First-principles data

clean W(110) surface, reaction ZrCp(NMe2)3 → C11H22N3Zr* + H* (by C-H scission; ZrCp(NMe2)3 = (cyclopentadienyl)tris(dimethylamido)zirconium) at a full inhibitor layer of butanethiol (bound by BuSH → C4H9S* + ½ H2; 6.1 per nm²), 1.48 nm² of surface per supercell by r2SCAN+rVV10 (remark: not checked against measurements; from a constrained structure, not a true saddle) -> transition-state energy relative to the separated reactants 6.78 eV, surface reaction barrier starting from the adsorbed state 7.28 eV, E$_{TS}$(inhibited) − E$_{TS}$(uninhibited), each at its best site 10.30 eV
clean Ru(0001) surface, reaction Ru(tmm)(CO)3 → Ru(tmm)(CO)3* (between the inhibitors; Ru(tmm)(CO)3 = tricarbonyl(trimethylenemethane)ruthenium) at a full inhibitor layer of FC6H4NH2 (bound by FC6H4NH2 → C6H5NF* + ½ H2; 2.5 per nm²), less one molecule per cell,, 1.57 nm² of surface per supercell by optB88-vdW//r2SCAN+rVV10 (remark: not checked against measurements; the top may be a constrained point on the way into the layer) -> transition-state energy relative to the separated reactants -0.09 eV, surface reaction barrier starting from the adsorbed state 0.17 eV
clean TiN(100) surface, reaction [C4H9S]* + WOCl4 → Cl* + [C4H9S]WOCl3* at a full inhibitor layer of butanethiol (bound by BuSH → C4H9S* + ½ H2; 5.6 per nm²), less one molecule per cell,, 1.78 nm² of surface per supercell by rev-vdW-DF2//r2SCAN+rVV10 (remark: not checked against measurements; other bonds change too; the reference layer relaxed to a lower form; the top may be a constrained point on the way into the layer) -> transition-state energy relative to the separated reactants -0.19 eV
amorphous HfO$_2$ with 6.7 OH/nm², reaction O-H* + Si(nPr)Cl3 → O-Si(nPr)Cl2* + HCl (Si(nPr)Cl3 = trichloro(propyl)silane), 1.19 nm² of surface per supercell by rev-vdW-DF2//r2SCAN+rVV10 (remark: r2SCAN+rVV10 missed its lab check on barriers; a higher saddle may lie on the way; one patch of a glass that a learned potential made; other bonds change too; the saddle may be that of another motion) -> transition-state energy relative to the separated reactants -0.35 eV, largest barrier from any local minimum along the path 0.82 eV